1. LiPb2Br5 (lithium lead bromide) (No. 15): r2SCAN+rVV10 mass density 6.09 g/cm³, E_hull (compound itself excluded from the hull) -1 meV per atom, E_coh 3.13 eV/atom